a-HfO<sub>2</sub> with F coverage of 6.7 nm⁻², surface Hf atom (bonded to 7 O, and to F of the adsorbate; 3.8 Å below the adsorbate-free surface's top heavy atom) beside intact adsorbed F2, coverage 0.84 per nm² by r²SCAN ΔSCF on r²SCAN+rVV10 geometries (remark: its lab check passed, but had no case like this; one small patch, and a learned potential made the glass; the surface is metastable, as it has a lower form; partly dissociated, with a bond stretched by over 18%; its calibration, in a metal, may not carry over; at best metastable, as a reacted form is lower; less sure for a transition metal in a compound) -> core-level Hf 4f7/2 binding energy (from the vacuum level of the adsorbate-free surface, calibrated to one measured line) 22.48 eV